## TS3 for Mo–O bond cleavage in MoO$_2$(OH)-OMoO$_2$OH (MoO$_3$ cluster model) by aqueous HF$_2$⁻, 3 further explicit waters, etchant at 1 mol/L, a path on which the metal first binds the new group; at this point: Mo-O breaks
ωB97M-V/SMD//B3LYP-D4 results
IAO charge on the central Mo atom: 1.99 e
intrinsic atomic orbital (IAO) charge of the departing oxygen: -0.75 e